Relaxed structures from a DFT study of these cases:
- Cu on In's site with added H near the interface of amorphous HfO2 on amorphous In2O3
- Cu on In's site near the interface of amorphous HfO2 on amorphous In2O3

They can include metastable forms and reference structures, such as a clean host or a free molecule. Learned potentials proposed many of the starting structures, and made any amorphous part.

A periodic cell (CuHHf40In51O158, net moment 1 μB), relaxed in r2SCAN:
251
Lattice="11 0 0 0 11 0 0 0 26.2338" pbc="T T T"
O 10.927 9.52 0.031
O 9.561 7.168 0.228
Hf 7.741 8.225 0.192
O 5.938 9.523 0.187
Hf 5.567 5.568 0.331
O 0.066 4.613 0.387
In 9.888 0.284 0.601
O 1.112 0.841 0.579
In 1.852 5.767 0.616
O 3.923 6.574 0.615
O 7.786 0.915 0.719
O 2.767 3.729 1.008
O 2.889 9.668 1.17
In 5.786 0.378 1.356
In 0.806 2.953 1.426
O 3.821 1.301 1.588
In 4.486 8.381 1.609
O 6.537 7.301 1.714
O 8.713 9.343 1.667
O 9.941 2.026 1.888
In 10.719 8.341 1.945
In 7.962 2.91 2.037
O 5.617 4.648 2.093
O 1.5 7.259 2.154
In 2.176 0.155 2.482
O 6.141 2.023 2.643
In 4.229 3.103 2.692
O 1.015 4.742 2.917
O 8.283 4.789 2.959
O 5.599 10.03 3.046
O 0.247 10.173 3.082
O 1.391 1.949 3.282
In 7.486 9.084 3.304
In 6.514 5.932 3.498
O 4.306 7.449 3.536
In 10.16 5.323 3.659
In 2.386 6.432 3.841
O 10.007 7.447 3.789
In 10.306 1.443 3.905
O 8.274 2.048 4.098
O 3.526 4.515 4.184
In 6.348 0.93 4.54
O 2.707 10.495 4.491
O 4.332 2 4.615
O 7.162 7.56 4.599
In 1.62 3.583 4.661
O 10.474 3.413 4.831
O 7.944 10.459 4.772
In 4.27 8.987 5.002
In 0.835 9.563 5.056
O 6.411 4.927 5.424
O 2.279 8.013 5.391
In 8.289 3.516 5.601
O 1.286 5.558 5.591
O 10.746 0.452 5.661
O 9.205 5.426 5.703
In 8.963 7.457 5.733
In 4.785 3.633 5.854
O 5.11 10.723 6.028
In 3.208 0.833 6.102
O 6.657 2.322 6.239
O 1.851 2.475 6.398
O 10.366 8.866 6.469
In 9.032 10.562 6.536
O 4.697 7.876 6.805
In 10.776 4.776 6.987
In 2.601 6.643 7.059
O 4.156 5.118 7.246
In 6.026 6.175 7.177
O 7.57 7.683 7.331
O 9.587 2.979 7.442
In 0.352 1.534 7.538
O 1.847 10.81 7.524
O 4.226 2.26 7.56
In 5.983 1.13 7.803
O 7.427 10.573 7.8
O 10.208 6.465 8.145
In 5.912 9.074 8.12
O 1.574 4.868 8.153
O 10.124 0.029 8.383
O 7.299 4.967 8.62
In 0.3 9.111 8.577
In 3.09 3.599 8.7
O 1.744 7.596 8.691
O 4.639 10.719 8.881
In 8.436 6.916 9.104
O 5.865 7.171 9.3
O 1.535 2.122 9.362
In 8.485 3.285 9.369
In 2.625 0.234 9.479
O 7.004 1.613 9.598
In 0.637 5.923 9.694
O 9.478 8.765 9.719
O 10.218 4.303 9.912
In 8.588 10.787 9.883
O 4.272 4.404 10.208
O 6.732 9.601 10.151
In 6.118 5.332 10.426
O 1.32 9.886 10.365
In 5.588 0.3 10.765
O 9.392 1.709 10.791
Cu 5.802 8.139 10.969
In 0.251 2.9 11.055
O 3.655 0.909 11.183
O 7.982 6.692 11.185
O 7.494 4.004 11.349
O 1.573 4.648 11.289
O 0.204 7.128 11.318
In 9.424 8.177 11.824
In 1.653 8.604 11.925
In 3.483 5.139 12.035
O 5.052 6.681 11.983
O 8.703 10.147 12.138
In 7.961 2.203 12.329
O 5.324 9.336 12.423
O 6.486 0.811 12.519
H 4.392 9.697 12.634
O 1.064 1.855 12.739
In 3.184 1.978 12.865
O 10.149 4.04 12.922
In 8.322 5.261 12.927
O 2.438 6.86 12.854
O 4.497 3.524 13.007
In 0.486 5.728 12.996
O 0.078 9.046 13.297
O 3.097 9.357 13.308
O 9.583 6.883 13.513
In 7.001 10.045 13.58
In 10.144 10.834 13.637
Hf 4.328 7.666 13.832
O 9.316 1.682 13.941
O 7.2 3.21 14.08
O 1.606 4.179 14.151
O 4.176 5.699 14.25
O 6.895 5.684 14.378
Hf 0.178 2.802 14.499
O 3.806 1.012 14.584
O 6.08 8.245 14.69
Hf 5.427 4.146 14.76
O 8.783 9.441 14.778
In 2.313 10.531 14.834
O 0.553 0.667 15.091
O 0.643 6.372 15.147
Hf 10.449 7.979 15.226
O 6.965 0.372 15.267
Hf 2.496 5.53 15.519
O 9.668 3.712 15.641
Hf 8.032 2.273 15.673
O 1.161 9.015 15.703
O 3.338 7.426 15.805
O 3.597 3.778 15.91
Hf 6.982 6.941 16.048
O 9.007 6.608 16.175
Hf 4.973 0.72 16.307
O 5.982 2.691 16.299
O 3.794 10.026 16.373
O 0.986 2.637 16.513
O 9.307 0.903 16.593
O 5.713 5.438 16.583
Hf 8.199 10.181 16.656
O 9.909 9.043 17.015
O 7.06 8.594 17.242
Hf 2.45 8.651 17.217
Hf 9.365 4.898 17.258
Hf 0.226 0.982 17.391
O 2.053 5.225 17.446
O 8.086 3.341 17.508
O 6.387 0.097 17.64
O 3.699 1.323 17.718
Hf 2.659 3.213 17.664
Hf 6.291 4.151 17.988
O 1.403 10.427 17.968
O 0.885 7.542 18.106
O 7.637 5.747 18.234
O 4.456 3.637 18.555
O 10.704 4.6 18.681
O 8.562 10.218 18.824
O 1.516 1.779 18.922
O 10.102 1.644 19.009
Hf 10.323 8.698 18.992
O 3.233 9.067 19.131
Hf 6.542 9.757 19.102
Hf 1.344 5.924 19.345
Hf 2.944 0.197 19.37
O 5.891 7.924 19.447
O 2.17 3.965 19.662
O 3.279 6.294 19.707
O 9.1 7.375 19.797
O 4.951 10.731 19.96
Hf 0.254 3.059 20.102
O 6.205 4.557 20.099
Hf 7.204 6.494 20.195
Hf 8.977 0.64 20.4
O 10.6 10.106 20.388
Hf 4.139 3.78 20.529
O 7.242 1.864 20.578
O 0.535 7.626 20.599
Hf 4.096 7.782 20.558
O 3.727 1.793 20.745
O 7.224 10.311 21.02
O 0.331 5.052 21.144
O 2.044 10.816 21.202
O 9.614 2.577 21.3
O 8.508 5.234 21.261
Hf 5.662 0.859 21.532
O 5.54 6.723 21.551
Hf 7.503 3.571 21.791
Hf 9.942 6.65 21.836
Hf 0.936 9.234 21.839
O 1.134 2.592 21.955
O 3.24 4.785 22.017
O 7.882 7.668 21.972
O 5.418 2.931 22.143
O 2.829 8.147 22.084
O 9.288 0.243 22.361
O 4.298 0.028 22.741
O 10.069 8.634 22.668
Hf 2.515 1.162 22.812
Hf 8.077 9.641 22.872
Hf 1.349 4.543 23.008
Hf 10.26 1.882 23.244
O 6.529 4.838 23.199
O 0.681 6.557 23.196
Hf 6.581 6.848 23.384
O 6.818 0.369 23.503
O 8.231 2.811 23.469
Hf 4.5 4.454 23.626
O 6.206 8.882 23.603
O 0.815 0.631 23.658
O 3.046 2.878 23.837
O 9.227 6.364 23.868
O 1.226 9.094 23.886
O 10.771 3.754 23.972
O 4.647 6.476 24.034
Hf 2.698 7.362 24.043
O 2.535 5.294 24.509
Hf 5.079 10.354 24.525
Hf 10.522 7.946 24.703
O 8.627 9.088 24.798
O 3.136 0.464 24.877
O 3.605 8.959 24.917
O 9.429 1.197 25
Hf 7.495 1.832 25.086
In 9.449 4.862 25.361
O 5.013 3.951 25.528
O 6.937 6.606 25.456
O 5.527 1.191 25.567
O 1.346 7.43 25.633
Hf 1.883 10.072 25.658
In 3.584 2.279 25.883
O 7.913 3.632 26.166

A periodic cell (CuHHf40In51O158, net moment 1 μB), relaxed in r2SCAN:
251
Lattice="11 0 0 0 11 0 0 0 26.2338" pbc="T T T"
O 10.917 9.517 0.036
O 9.561 7.152 0.215
Hf 7.739 8.216 0.179
O 5.935 9.502 0.201
Hf 5.634 5.506 0.349
O 0.079 4.61 0.398
In 1.885 5.752 0.54
In 9.89 0.288 0.596
O 1.109 0.826 0.597
O 3.977 6.511 0.601
O 7.785 0.919 0.729
O 2.775 3.707 1.014
O 2.893 9.635 1.179
In 5.791 0.34 1.382
In 0.814 2.952 1.445
O 3.827 1.272 1.606
In 4.493 8.331 1.573
O 6.572 7.253 1.722
O 8.705 9.316 1.672
O 9.94 2.025 1.906
In 10.716 8.306 1.934
In 7.951 2.883 2.063
O 5.654 4.574 2.11
O 1.492 7.204 2.117
In 2.173 0.129 2.483
O 6.158 1.955 2.696
In 4.251 3.041 2.719
O 1.021 4.704 2.955
O 8.292 4.747 3.001
O 5.578 9.954 3.062
O 0.246 10.139 3.079
O 1.399 1.923 3.296
In 7.476 9.019 3.297
In 6.509 5.881 3.516
O 4.304 7.357 3.49
In 10.165 5.293 3.693
In 2.377 6.368 3.803
O 10.002 7.419 3.797
In 10.318 1.429 3.912
O 8.283 2.003 4.156
O 3.555 4.423 4.202
O 2.711 10.468 4.49
In 6.384 0.869 4.617
O 7.143 7.513 4.619
O 4.395 1.889 4.673
In 1.632 3.543 4.689
O 7.934 10.38 4.794
O 10.485 3.386 4.864
In 4.25 8.924 4.919
In 0.83 9.527 5.041
O 2.263 7.972 5.334
O 6.429 4.849 5.438
O 1.312 5.525 5.596
O 10.761 0.436 5.665
In 8.302 3.48 5.651
In 8.951 7.445 5.741
O 9.214 5.409 5.75
In 4.816 3.537 5.888
In 3.257 0.749 6.136
O 5.113 10.536 6.108
O 6.686 2.248 6.337
O 1.935 2.459 6.427
O 10.352 8.866 6.467
In 9.033 10.572 6.548
O 4.661 7.755 6.716
In 10.801 4.791 7.017
In 2.638 6.617 7.03
O 4.161 5.013 7.248
In 6.018 6.105 7.178
O 7.559 7.632 7.356
In 0.392 1.529 7.516
O 9.643 2.971 7.462
O 1.885 10.798 7.523
O 4.25 2.135 7.634
O 7.431 10.568 7.816
In 5.869 9.066 7.903
In 6.033 1.139 8.009
O 10.274 6.553 8.132
O 1.594 4.878 8.158
O 10.166 0.033 8.373
O 7.333 4.885 8.585
In 0.245 9.042 8.568
In 3.07 3.542 8.666
O 1.788 7.617 8.651
O 4.695 10.6 9.019
In 8.474 6.76 9.087
O 5.751 6.999 9.214
O 1.512 2.122 9.362
In 8.558 3.29 9.384
In 2.597 0.221 9.476
O 7.192 1.584 9.679
In 0.715 5.977 9.697
O 9.343 8.808 9.694
O 10.236 4.398 9.881
H 7.699 8.991 9.9
In 8.733 10.995 9.928
O 6.782 9.349 9.997
O 4.222 4.254 10.232
O 1.248 9.884 10.328
In 6.049 5.194 10.358
O 9.482 1.802 10.872
Cu 5.826 7.923 10.895
In 5.379 10.859 11.017
In 0.273 2.991 11.076
O 8.006 6.71 11.147
O 3.583 0.857 11.196
O 7.504 4.012 11.328
O 1.565 4.712 11.284
O 0.21 7.202 11.286
In 9.429 8.215 11.814
O 5.071 6.541 11.945
In 1.658 8.681 11.942
In 3.468 5.12 12.058
O 8.711 10.208 12.063
In 7.856 2.183 12.297
O 5.492 9.124 12.333
O 6.439 0.729 12.494
O 1.076 1.916 12.74
O 2.458 6.902 12.798
In 3.191 1.973 12.862
O 10.165 4.111 12.903
In 8.315 5.283 12.911
O 4.482 3.529 13.023
In 0.485 5.804 12.995
O 0.048 9.099 13.283
O 3.089 9.383 13.318
O 9.565 6.927 13.497
In 6.978 9.983 13.6
In 10.125 10.893 13.623
Hf 4.343 7.764 13.694
O 9.287 1.736 13.904
O 7.149 3.213 14.039
O 1.602 4.245 14.14
O 4.187 5.77 14.244
O 6.926 5.696 14.402
Hf 0.177 2.86 14.481
O 3.792 1.052 14.601
O 6.038 8.265 14.734
Hf 5.405 4.2 14.759
O 8.768 9.485 14.754
In 2.308 10.554 14.82
O 0.545 0.715 15.072
O 0.647 6.442 15.118
Hf 10.429 8.027 15.224
O 6.948 0.398 15.252
Hf 2.509 5.606 15.508
Hf 8.017 2.312 15.641
O 9.647 3.759 15.609
O 1.127 9.072 15.706
O 3.314 7.482 15.817
O 3.587 3.835 15.903
Hf 6.955 6.973 16.058
O 9.001 6.655 16.176
Hf 4.959 0.758 16.305
O 5.971 2.731 16.291
O 3.766 10.08 16.398
O 0.967 2.686 16.499
O 9.292 0.948 16.572
O 5.69 5.474 16.592
Hf 8.178 10.23 16.649
O 9.885 9.095 17.006
Hf 9.353 4.935 17.239
O 7.063 8.634 17.249
Hf 2.432 8.685 17.202
Hf 0.209 1.024 17.375
O 2.033 5.272 17.435
O 8.078 3.377 17.484
O 6.38 0.136 17.637
Hf 2.642 3.263 17.646
O 3.687 1.376 17.717
Hf 6.28 4.177 17.98
O 1.367 10.468 17.978
O 0.855 7.578 18.097
O 7.626 5.777 18.226
O 4.438 3.686 18.546
O 10.686 4.633 18.673
O 8.548 10.264 18.822
O 1.498 1.823 18.906
O 10.084 1.675 19.004
Hf 10.306 8.739 18.981
O 3.207 9.098 19.126
Hf 6.533 9.789 19.095
Hf 2.922 0.233 19.349
Hf 1.323 5.96 19.33
O 5.878 7.955 19.434
O 2.151 4.002 19.654
O 3.259 6.319 19.707
O 9.083 7.415 19.793
O 4.933 10.76 19.947
Hf 0.237 3.093 20.091
O 6.197 4.579 20.094
Hf 7.193 6.523 20.182
Hf 8.964 0.671 20.4
O 10.58 10.138 20.392
Hf 4.12 3.817 20.518
Hf 4.081 7.817 20.534
O 7.226 1.89 20.581
O 0.519 7.658 20.592
O 3.718 1.826 20.732
O 7.204 10.338 21.024
O 0.31 5.081 21.142
O 2.032 10.853 21.192
O 9.598 2.607 21.301
O 8.492 5.263 21.256
Hf 5.636 0.891 21.513
O 5.529 6.75 21.528
Hf 7.488 3.6 21.79
Hf 9.929 6.679 21.827
Hf 0.923 9.268 21.826
O 1.121 2.624 21.95
O 3.219 4.804 22.021
O 7.869 7.692 21.976
O 5.399 2.961 22.139
O 2.822 8.19 22.065
O 9.268 0.271 22.365
O 4.291 0.062 22.747
O 10.059 8.66 22.665
Hf 2.494 1.185 22.809
Hf 8.065 9.665 22.872
Hf 1.329 4.565 22.997
Hf 10.241 1.912 23.243
O 6.514 4.861 23.196
O 0.691 6.589 23.182
Hf 6.543 6.873 23.363
O 6.813 0.388 23.531
O 8.206 2.833 23.477
O 0.793 0.664 23.647
Hf 4.487 4.462 23.621
O 6.196 8.905 23.607
O 3.042 2.885 23.843
O 9.251 6.378 23.865
O 1.22 9.126 23.874
O 10.757 3.781 23.976
O 4.612 6.495 23.98
Hf 2.691 7.383 24.007
O 2.514 5.308 24.519
Hf 5.069 10.374 24.523
Hf 10.522 7.961 24.687
O 8.625 9.098 24.8
O 3.117 0.46 24.886
O 3.607 8.959 24.912
O 9.419 1.233 25.013
Hf 7.481 1.847 25.093
In 9.448 4.887 25.382
O 6.92 6.611 25.437
O 5.019 3.94 25.514
O 5.519 1.183 25.599
O 1.36 7.467 25.621
Hf 1.884 10.048 25.67
In 3.582 2.268 25.889
O 7.883 3.669 26.192

A periodic cell (CuHHf40In51O158, net moment 1 μB), relaxed in r2SCAN:
251
Lattice="11 0 0 0 11 0 0 0 26.2338" pbc="T T T"
O 10.915 9.529 0.039
Hf 5.435 5.598 0.225
Hf 7.722 8.244 0.221
O 5.891 9.549 0.208
O 9.526 7.191 0.257
O 10.986 4.626 0.441
In 9.839 0.265 0.611
O 1.107 0.873 0.554
O 3.818 6.625 0.61
O 7.751 0.917 0.73
In 1.757 5.793 0.776
O 2.736 3.759 0.983
O 2.857 9.738 1.141
In 5.755 0.422 1.357
In 0.792 2.932 1.365
O 3.81 1.353 1.578
In 4.417 8.419 1.578
O 8.704 9.393 1.678
O 6.505 7.433 1.762
O 9.939 2.016 1.852
In 7.973 2.922 2
O 5.573 4.736 2.009
In 10.713 8.419 1.958
O 1.509 7.394 2.216
In 2.179 0.207 2.468
O 6.128 2.11 2.609
In 4.221 3.176 2.659
O 8.302 4.817 2.885
O 1.074 4.857 2.876
O 5.609 10.167 3.111
O 0.239 10.255 3.102
O 1.4 2.013 3.251
In 7.439 9.121 3.306
In 6.56 5.965 3.398
O 4.281 7.575 3.53
In 10.174 5.347 3.586
O 9.987 7.46 3.729
In 10.32 1.449 3.871
In 2.403 6.53 3.886
O 8.294 2.071 4.049
O 3.541 4.6 4.164
In 6.363 0.988 4.487
O 2.722 10.575 4.484
O 4.317 2.085 4.576
In 1.639 3.648 4.625
O 7.158 7.565 4.592
O 10.494 3.459 4.715
O 7.964 10.484 4.775
In 4.298 9.093 5.006
In 0.877 9.649 5.076
O 6.461 4.976 5.315
O 2.316 8.095 5.443
In 8.345 3.561 5.546
O 1.335 5.606 5.603
O 10.76 0.512 5.659
O 9.264 5.473 5.678
In 9.021 7.51 5.651
In 4.832 3.722 5.8
O 5.135 10.837 6.013
In 3.225 0.927 6.077
O 6.689 2.399 6.157
O 1.851 2.579 6.412
O 10.413 8.907 6.436
In 9.047 10.57 6.533
O 4.763 8.007 6.809
In 10.831 4.853 6.998
In 6.128 6.338 6.955
In 2.674 6.714 7.09
O 4.272 5.237 7.208
O 7.66 7.809 7.255
O 9.649 3.046 7.377
In 0.366 1.575 7.515
O 4.263 2.331 7.461
O 1.892 10.86 7.525
In 6.019 1.191 7.703
O 7.467 10.639 7.841
O 10.323 6.535 8.145
O 1.649 4.968 8.169
In 5.933 9.161 8.216
O 10.171 0.07 8.349
O 7.374 5.046 8.435
In 3.054 3.566 8.581
In 0.387 9.181 8.555
O 1.819 7.676 8.719
O 4.686 10.836 8.886
In 8.512 6.994 8.995
O 1.563 2.125 9.347
In 8.536 3.361 9.295
O 6.016 7.274 9.278
In 2.669 0.242 9.515
O 6.923 1.886 9.453
In 0.716 5.987 9.731
O 9.605 8.816 9.672
O 10.308 4.341 9.831
In 8.681 10.821 9.876
O 4.228 4.265 10.137
In 6.03 5.223 10.066
O 6.776 9.8 10.25
O 1.351 9.934 10.45
In 5.678 0.603 10.706
O 9.395 1.77 10.676
In 0.267 2.89 11.002
O 8.224 6.905 11.039
Cu 6.3 8.069 11.015
O 3.703 0.944 11.222
O 7.528 4.161 11.228
O 1.546 4.616 11.408
O 0.415 7.074 11.467
In 9.665 8.227 11.795
O 5.722 6.252 11.93
O 3.355 7.108 11.86
In 1.912 8.556 11.909
In 3.516 5.05 11.963
O 9.05 10.253 12.023
O 6.737 1.036 12.391
In 8.209 2.539 12.378
O 0.995 1.651 12.666
In 7.774 5.699 12.737
O 10.105 3.712 12.823
O 6.252 8.754 12.766
In 3.126 1.883 12.948
In 0.204 5.497 13.001
O 4.392 3.479 13.086
In 10.605 0.025 13.213
O 0.208 9.036 13.308
Hf 4.768 7.547 13.418
O 3.308 9.069 13.448
In 7.373 10.341 13.401
O 9.47 6.814 13.455
O 9.261 1.529 13.985
O 7.183 3.473 14.152
O 1.45 4.048 14.215
O 3.915 5.788 14.191
O 6.564 6.057 14.397
O 3.764 0.878 14.62
Hf 0.12 2.656 14.586
Hf 5.281 4.227 14.803
O 0.739 6.489 14.806
O 8.69 9.295 14.782
In 2.394 10.261 14.86
O 0.647 0.541 15.036
O 6.942 0.377 15.224
Hf 10.4 8.028 15.183
O 5.481 8.131 15.335
Hf 7.955 2.255 15.622
Hf 2.377 5.542 15.608
O 9.673 3.659 15.659
O 1.181 8.878 15.806
O 3.513 3.8 15.942
H 4.894 8.71 15.88
O 9.027 6.553 16.185
Hf 4.916 0.672 16.332
O 5.883 2.636 16.259
Hf 6.94 6.889 16.274
O 3.81 9.868 16.495
O 9.254 0.897 16.602
O 0.914 2.459 16.564
O 5.659 5.332 16.609
O 3.216 7.027 16.598
Hf 8.175 10.166 16.602
O 9.911 9.095 17.001
Hf 9.334 4.829 17.27
Hf 0.141 0.845 17.45
O 1.637 4.989 17.419
Hf 2.374 8.547 17.421
O 7.123 8.558 17.366
O 8.018 3.296 17.473
O 6.367 0.03 17.594
O 3.595 1.232 17.702
Hf 2.548 3.135 17.678
Hf 6.224 4.055 18.001
O 1.274 10.324 18.149
O 7.544 5.732 18.183
O 0.734 7.444 18.161
O 4.382 3.533 18.551
O 10.521 4.509 18.811
O 8.532 10.211 18.834
O 10.047 1.574 19.044
O 1.453 1.707 18.968
Hf 10.244 8.678 19.003
Hf 6.518 9.727 19.108
O 3.15 9.033 19.324
Hf 2.878 0.154 19.435
Hf 1.225 5.829 19.362
O 5.811 7.904 19.505
O 2.104 3.896 19.672
O 3.17 6.229 19.674
O 9.016 7.341 19.787
O 4.937 10.776 19.901
Hf 0.19 2.982 20.135
O 6.147 4.519 20.077
Hf 7.141 6.464 20.209
Hf 8.93 0.586 20.435
O 10.52 10.037 20.449
Hf 4.076 3.722 20.524
O 7.201 1.828 20.578
O 0.455 7.561 20.64
Hf 4.021 7.652 20.615
O 3.641 1.747 20.797
O 7.179 10.274 21.037
O 0.288 5.001 21.183
O 9.561 2.529 21.329
O 8.444 5.201 21.266
O 1.966 10.772 21.268
Hf 5.617 0.821 21.526
O 5.507 6.64 21.609
Hf 7.468 3.524 21.8
Hf 9.881 6.612 21.858
Hf 0.885 9.158 21.861
O 1.068 2.529 22.002
O 3.199 4.758 21.992
O 7.838 7.641 21.97
O 5.379 2.902 22.124
O 2.772 8.031 22.15
O 9.259 0.203 22.402
O 10.022 8.589 22.703
O 4.266 10.96 22.728
Hf 2.488 1.121 22.835
Hf 8.036 9.607 22.893
Hf 1.304 4.51 23.026
O 6.512 4.782 23.23
Hf 10.237 1.835 23.274
O 0.558 6.493 23.262
Hf 6.624 6.786 23.431
O 6.779 0.329 23.502
O 8.209 2.771 23.47
Hf 4.463 4.436 23.595
O 6.191 8.823 23.649
O 0.81 0.601 23.769
O 3.014 2.863 23.823
O 9.081 6.343 23.883
O 1.187 9.04 23.916
O 10.737 3.715 24.012
Hf 2.673 7.329 24.132
O 4.68 6.423 24.163
O 2.531 5.269 24.464
Hf 5.064 10.331 24.531
Hf 10.48 7.915 24.734
O 8.603 9.097 24.823
O 3.152 0.471 24.861
O 3.565 8.957 24.944
O 9.393 1.162 25.015
Hf 7.463 1.812 25.087
In 9.408 4.836 25.355
O 4.975 3.92 25.5
O 6.924 6.601 25.522
O 5.506 1.184 25.554
Hf 1.837 10.134 25.615
O 1.276 7.35 25.666
In 3.562 2.289 25.87
O 7.896 3.596 26.141

A periodic cell (CuHHf40In51O158, charge +1), relaxed in r2SCAN:
251
Lattice="11 0 0 0 11 0 0 0 26.2338" pbc="T T T"
O 10.918 9.524 0.045
Hf 5.396 5.556 0.174
Hf 7.736 8.253 0.246
O 5.878 9.534 0.235
O 9.528 7.204 0.28
O 10.983 4.614 0.436
In 9.832 0.254 0.606
O 1.123 0.865 0.551
O 3.809 6.609 0.628
O 7.747 0.916 0.732
In 1.74 5.791 0.796
O 2.747 3.753 0.98
O 2.853 9.724 1.151
In 5.762 0.409 1.376
In 0.801 2.921 1.351
O 3.82 1.343 1.586
In 4.421 8.405 1.561
O 8.703 9.422 1.707
O 9.954 2 1.844
O 6.57 7.503 1.86
In 7.986 2.881 1.986
O 5.581 4.738 1.973
In 10.694 8.434 1.973
O 1.469 7.388 2.24
In 2.19 0.204 2.469
O 6.136 2.111 2.623
In 4.238 3.171 2.658
O 1.075 4.85 2.87
O 8.336 4.765 2.878
O 0.248 10.262 3.125
O 1.409 2.01 3.249
O 5.64 10.192 3.173
In 7.435 9.054 3.349
In 6.62 5.922 3.351
O 4.26 7.604 3.522
In 10.185 5.356 3.585
O 9.896 7.466 3.717
In 10.347 1.427 3.861
In 2.414 6.535 3.887
O 8.313 1.996 4.047
O 3.548 4.592 4.159
In 6.375 0.954 4.497
O 2.731 10.586 4.498
O 4.326 2.066 4.589
In 1.645 3.646 4.614
O 10.495 3.453 4.717
O 7.108 7.485 4.68
O 7.935 10.393 4.859
In 4.297 9.111 4.998
In 0.891 9.662 5.094
O 6.481 4.89 5.241
In 8.361 3.527 5.509
O 2.323 8.101 5.457
O 1.331 5.61 5.586
O 10.762 0.518 5.675
O 9.247 5.472 5.67
In 9.042 7.517 5.683
In 4.831 3.707 5.801
In 3.232 0.932 6.092
O 5.14 10.821 6.08
O 6.71 2.369 6.16
O 1.858 2.589 6.413
O 10.426 8.918 6.454
In 9.053 10.581 6.57
In 6.176 6.379 6.732
O 4.778 8.011 6.809
In 10.825 4.851 6.971
In 2.686 6.71 7.086
O 4.325 5.277 7.17
O 7.643 7.843 7.281
O 9.633 3.056 7.378
In 0.366 1.597 7.509
O 4.261 2.35 7.48
O 1.905 10.868 7.542
In 6.02 1.212 7.721
O 7.495 10.669 7.946
O 10.316 6.544 8.107
O 1.647 4.975 8.154
In 5.926 9.191 8.174
O 10.197 0.09 8.363
O 7.341 5.126 8.421
In 0.419 9.2 8.549
In 3.043 3.574 8.591
O 1.827 7.673 8.718
O 4.703 10.854 8.924
In 8.522 7.01 8.993
O 1.549 2.143 9.349
In 8.495 3.402 9.276
O 6.045 7.414 9.413
In 2.668 0.267 9.528
O 6.854 1.971 9.471
In 0.695 5.999 9.707
O 9.627 8.836 9.66
O 10.267 4.37 9.825
In 8.716 10.827 9.89
In 5.995 5.28 10.028
O 4.189 4.358 10.139
O 6.736 9.761 10.304
O 1.369 9.938 10.457
In 5.66 0.652 10.722
O 9.348 1.802 10.659
In 0.225 2.901 10.985
O 8.302 6.922 11.032
Cu 6.292 8.144 11.06
O 3.686 0.99 11.231
O 7.458 4.214 11.24
O 1.495 4.613 11.382
O 0.444 7.078 11.459
O 5.82 6.494 11.845
In 9.715 8.251 11.785
O 3.364 7.08 11.88
In 1.937 8.554 11.903
In 3.425 5.024 11.987
O 9.067 10.269 12.009
O 6.75 1.048 12.382
In 8.19 2.58 12.378
O 0.97 1.674 12.646
In 7.821 5.737 12.72
O 6.249 8.813 12.741
O 10.067 3.744 12.816
In 3.094 1.901 12.973
In 0.196 5.508 12.998
O 4.395 3.485 13.057
In 10.625 0.037 13.21
O 0.23 9.049 13.298
Hf 4.764 7.545 13.439
O 3.327 9.068 13.443
In 7.419 10.384 13.411
O 9.49 6.847 13.458
O 9.26 1.534 13.971
O 7.178 3.466 14.159
O 1.46 4.042 14.179
O 3.922 5.782 14.161
O 6.541 6.072 14.335
O 3.77 0.879 14.617
Hf 0.113 2.663 14.586
Hf 5.285 4.211 14.797
O 0.744 6.483 14.806
O 8.699 9.302 14.777
In 2.406 10.259 14.864
O 0.667 0.554 15.018
O 6.949 0.381 15.227
Hf 10.409 8.032 15.184
O 5.505 8.162 15.311
Hf 7.96 2.254 15.631
Hf 2.381 5.54 15.609
O 9.67 3.663 15.657
O 1.188 8.88 15.801
O 3.515 3.796 15.921
H 4.913 8.73 15.867
O 9.024 6.547 16.165
Hf 4.922 0.669 16.337
O 5.888 2.635 16.261
Hf 6.956 6.891 16.254
O 3.823 9.862 16.49
O 9.265 0.891 16.592
O 0.911 2.464 16.554
O 5.68 5.33 16.574
O 3.231 7.036 16.56
Hf 8.18 10.163 16.611
O 9.911 9.08 17
Hf 9.33 4.83 17.276
O 1.651 4.992 17.412
Hf 2.381 8.54 17.423
O 7.122 8.544 17.357
Hf 0.15 0.845 17.452
O 8.022 3.291 17.481
O 6.374 0.019 17.592
O 3.602 1.233 17.699
Hf 2.549 3.13 17.674
Hf 6.227 4.061 17.993
O 1.294 10.325 18.13
O 7.543 5.735 18.173
O 0.743 7.441 18.161
O 4.381 3.549 18.534
O 10.528 4.506 18.803
O 8.532 10.199 18.83
O 10.05 1.562 19.041
O 1.456 1.704 18.958
Hf 10.241 8.664 19.007
Hf 6.517 9.713 19.111
O 3.156 9.023 19.32
Hf 2.883 0.144 19.433
Hf 1.228 5.824 19.368
O 5.812 7.892 19.51
O 2.105 3.89 19.662
O 3.172 6.227 19.669
O 9.009 7.334 19.789
O 4.94 10.766 19.897
Hf 0.19 2.975 20.134
O 6.149 4.515 20.071
Hf 7.138 6.456 20.222
Hf 8.928 0.576 20.433
O 10.523 10.026 20.446
Hf 4.077 3.709 20.511
O 7.2 1.814 20.576
O 0.45 7.55 20.645
Hf 4.023 7.642 20.623
O 3.644 1.736 20.788
O 7.179 10.257 21.035
O 0.29 4.99 21.181
O 9.559 2.516 21.324
O 8.45 5.188 21.266
O 1.969 10.756 21.26
Hf 5.619 0.808 21.526
O 5.506 6.636 21.628
Hf 7.472 3.512 21.796
Hf 9.879 6.601 21.868
Hf 0.882 9.15 21.867
O 1.067 2.513 21.993
O 3.197 4.743 21.977
O 7.839 7.624 21.98
O 5.379 2.894 22.116
O 2.766 8.013 22.156
O 9.255 0.188 22.397
O 10.019 8.578 22.711
O 4.266 10.943 22.725
Hf 2.485 1.106 22.829
Hf 8.034 9.594 22.898
Hf 1.303 4.492 23.023
O 6.519 4.77 23.232
Hf 10.234 1.816 23.269
O 0.535 6.47 23.274
O 6.774 0.317 23.496
O 8.207 2.755 23.465
Hf 6.639 6.77 23.458
Hf 4.462 4.414 23.571
O 6.195 8.806 23.664
O 0.806 0.578 23.755
O 3.006 2.848 23.813
O 9.054 6.334 23.902
O 1.188 9.02 23.923
O 10.736 3.694 24.007
Hf 2.671 7.315 24.14
O 4.693 6.388 24.197
O 2.536 5.256 24.447
Hf 5.062 10.318 24.531
Hf 10.477 7.905 24.746
O 8.603 9.095 24.835
O 3.149 0.452 24.854
O 9.385 1.147 25.01
O 3.57 8.937 24.956
Hf 7.453 1.799 25.08
In 9.408 4.802 25.344
O 4.975 3.867 25.468
O 5.505 1.153 25.561
O 6.903 6.609 25.574
Hf 1.839 10.118 25.622
O 1.277 7.335 25.673
In 3.554 2.264 25.868
O 7.892 3.579 26.133
